[transition-state theory on rev-vdW-DF2//r2SCAN+rVV10] Ru(0001) (clean surface), reaction [C5H14NSi]* + Ru(dmpd)2 → dmpd* + [C5H14NSi]Ru(dmpd)* (Ru(dmpd)2 = bis(2,4-dimethylpentadienyl)ruthenium) at a full inhibitor layer of (dimethylamino)trimethylsilane (bound by SiMe3(NMe2) → SiC5H14N* + ½ H2; 1.9 per nm²), surface cell area 1.57 nm², p = 10 Pa (remark: not checked against measurements; from a constrained structure, not a true saddle; with estimated vibrations): log10 of the first-order rate constant for reaction of the adsorbed species, in s⁻¹, at 250 °C = -23.4
[transition-state theory on rev-vdW-DF2//r2SCAN+rVV10] clean TiN(100) surface, reaction [C4H9S]* + MoO2Br2 → Br* + [C4H9S]MoO2Br at a full inhibitor layer of butanethiol (bound by BuSH → C4H9S* + ½ H2; 5.6 per nm²), surface cell area 1.78 nm², p = 10 Pa (remark: not checked against measurements; from a constrained structure, not a true saddle; the reference layer relaxed to a lower form; the top may be a constrained point on the way into the layer; with estimated vibrations): log10 of the first-order rate constant for reaction of the adsorbed species, in s⁻¹, at 400 °C = -3.7
[transition-state theory on optB88-vdW//r2SCAN+rVV10] m-HfO2(-111) with surface hydroxyls present as bridging OH (2.3 nm⁻²) and terminal OH (2.3 nm⁻²), reaction Hf(NMe2)4 → Hf(NMe2)3* + NMe2* (Hf(NMe2)4 = tetrakis(dimethylamido)hafnium) at a full inhibitor layer of aniline (bound by aniline + OH* → C6H6N* + H2O; 4.6 per nm²), surface cell area 1.31 nm², p = 10 Pa (remark: not checked against measurements; from a constrained structure, not a true saddle; the inhibitors move aside, over an unknown barrier; with estimated vibrations): log10 of the first-order rate constant for reaction of the adsorbed species, in s⁻¹, at 250 °C = -112.5
[transition-state theory on rev-vdW-DF2//r2SCAN+rVV10] W(110) (clean surface), reaction [C4H9S]* + Mo(NMe2)4 → NMe2* + [C4H9S]Mo(NMe2)3 (Mo(NMe2)4 = tetrakis(dimethylamido)molybdenum) at a full inhibitor layer of butanethiol (bound by BuSH → C4H9S* + ½ H2; 6.1 per nm²), surface cell area 1.48 nm², p = 10 Pa (remark: not checked against measurements; a structure isn't fully relaxed; an inhibitor lifts off the surface, over an unknown barrier; from a constrained structure, not a true saddle; its electronic state is in doubt; with estimated vibrations): log10 of the first-order rate constant for reaction of the adsorbed species, in s⁻¹, at 250 °C = -70.2
[transition-state theory on optB88-vdW//r2SCAN+rVV10] β-Si3N4(0001) with 6.0 OH and 6.0 NH per nm², carrying the product of O-H* + Ru(dmpd)2 → O-Ru(dmpd)* + Hdmpd, reaction Ru(dmpd)* + H2 → RuH(dmpd)* + H* (with that H on an atom that held the fragment), surface cell area 1.50 nm², p = 10 Pa (remark: not checked against measurements; the precursor's own reaction is doubtful; the slab has a lower form): log10 of the first-order rate constant for reaction of the adsorbed species, in s⁻¹, at 250 °C = 7.3
[transition-state theory on HSE06-D3(BJ)//r2SCAN+rVV10] methylated amorphous SiO2 (a model of SiOCH), with 2.8 Si-CH3 and 1.4 OH per nm², reaction O-[C3H9Si]* + Si(NCO)4 → O-Si(NCO)3* + [C3H9Si]NCO at a full inhibitor layer of (dimethylamino)trimethylsilane (bound by SiMe3(NMe2) + H* → SiC3H9* + C2H7N; 0.7 per nm²), 1.45 nm² cell, gas at 10 Pa (remark: not checked against measurements; one patch of a glass that a learned potential made; the slab may have a lower form; with estimated vibrations): log10 of the first-order rate constant for reaction of the adsorbed species, in s⁻¹, at 250 °C = -12.8
[transition-state theory on optB88-vdW//r2SCAN+rVV10] Cu(111) (clean surface), reaction Ru(chd)(CO)3 → Ru(CO)3* + chd* (Ru(chd)(CO)3 = tricarbonyl(1,3-cyclohexadiene)ruthenium) at a full inhibitor layer of acetylacetone (enol) (bound by Hacac → C5H7O2* + ½ H2; 2.7 per nm²), less one molecule per cell,, surface cell area 1.48 nm², p = 10 Pa (remark: not checked against measurements; a higher saddle may lie on the way; the inhibitors move aside, over an unknown barrier; with estimated vibrations): log10 of the first-order rate constant for reaction of the adsorbed species, in s⁻¹, at 250 °C = 9.2
[transition-state theory on ωB97M-V//r2SCAN+rVV10] a-Al2O3 slab with 7.2 surface OH per nm², reaction C6H15Si* + H2 → C6H16Si + H* at a full inhibitor layer of butyl(dimethylamino)dimethylsilane (bound by SiMe2(nBu)(NMe2) + H* → SiC6H15* + C2H7N; 2.7 per nm²), surface cell area 1.11 nm², p = 10 Pa (remark: r2SCAN+rVV10 missed its lab check on layers' densities and losses; one patch of a glass that a learned potential made; the slab has a lower form; with estimated vibrations): log10 of the first-order rate constant for reaction of the adsorbed species, in s⁻¹, at 250 °C = -11.6